Computed values

crystal & symmetry & system & theory & remark & result \\
\hline
SrAu2Cd & R-3m & - & PBEsol & - & resistivity at 300 K 11 μΩ cm \\
Ga3BP3Sb & Amm2 & on the lattice of Al3BP3Sb & HSE06 & - & calculated band gap 1.5 eV \\
Hf2ZrRh & P4/mmm & -1.6% uniaxial strain along [110] & optB88-vdW & - & density of states within about 0.2 eV of the Fermi level 0.927 states/eV per atom; mean Fermi velocity 3.498 10⁵ m/s; energy relative to the unstrained cell 1.949 meV/atom; uniaxial stress, positive in tension -1.957 GPa \\
Al2MgSe4 & I-42m & +3% biaxial strain parallel to (001) & PBEsol & - & static dielectric constant 9 \\
Al2IrRu2Ti & Cmmm & - & optPBE-vdW & - & bulk modulus 213 GPa \\
Cd5Se3Te2 & R3m & +1.5% strain along [0001], no Poisson relaxation & HSE06 & - & mean distance to the nearest neighbour 2.710 Å; shortest distance from Se to its first shell of neighbours 2.674 Å; longest distance from Se to its first shell of neighbours 2.712 Å \\
IrRu2W & Cmcm & - & r2SCAN & - & formation energy -0.2 eV/atom \\
BaMgRh2N2 & P4/mmm & on the lattice of CaMgRh2N2 & AM05 & - & density of states within about 0.2 eV of the Fermi level 0.678 states/eV per atom \\
CaPbF4 & P4/mmm & - & r2SCAN+SOC & - & volume 15 Å³/atom \\
AuPt2 & I4/mmm & at the lattice parameters of Pt2Pd & SCAN+rVV10 & - & density of states within about 0.2 eV of the Fermi level 1.064 states/eV per atom; mean Fermi velocity 4.359 10⁵ m/s \\
LiMgHgAs & F-43m & - & WC & - & shear modulus (Hill average) 26.13 GPa; Young's modulus (Hill average) 68.20 GPa; elastic constant C11 117.5 GPa; elastic constant C12 28.61 GPa; elastic constant C44 18.04 GPa; Poisson's ratio (Hill average) 0.305 \\
Ti2InP & P63/mmc & - & r2SCAN & - & lowest optical phonon at the zone centre (negative if imaginary) 65.68 cm⁻¹ \\
Ag2TeI4 & I4/m & - & PBEsol & - & static dielectric constant 12 \\
In5GaP4Bi2 & P3m1 & - & LDA & doubtful: it includes the strain energy of another functional's geometry & formation energy 0.0 eV/atom \\
Ti3B2 & P4/mbm & - & LDA & - & calculated band gap 0.0 eV \\
TlY2CsS4 & P-6m2 & - & HSE06+BSE & - & refractive index at 589 nm with excitons 2.630 \\